beta-silicon nitride (P6_3/m), Li-for-Si substitution (Li_Si), charge -3, no free-carrier scattering, 1e20 defects/cm³, averaged over directions by PBEsol (partly with r2SCAN force constants) + T-matrix and Boltzmann transport (remark: the same calculation in r2SCAN missed its lab check on dopants that give free carriers; the defect's scattering is probably a little low; this method makes the pure crystal's conductivity far too high) => Δ(1/κ) at room temperature 5.8 m K/kW